| Crystal | Case | Functional | Remark | C 1s core-electron binding energy (CEBE) from the adsorbate-free substrate's vacuum level on a scale anchored to one measured line [eV] |
|---|---|---|---|---|
| clean α-Al2O3(0001) | C atom (bonded to 3 H and C; one of 4 alike) of intact adsorbed SiH2(NEt2)2, at a coverage of 0.73/nm² | PBEsol ΔSCF on r2SCAN+rVV10 geometries | its lab check passed, but had no case like this; partly dissociated, with a bond stretched by over 18% | 289.71 |